Simulation summary

According to LDA, MgIn₂S₄ (P6₃mc, no. 186) (-1% strain applied along the [11̄00] axis) has a calculated E_gap of 0.46 eV.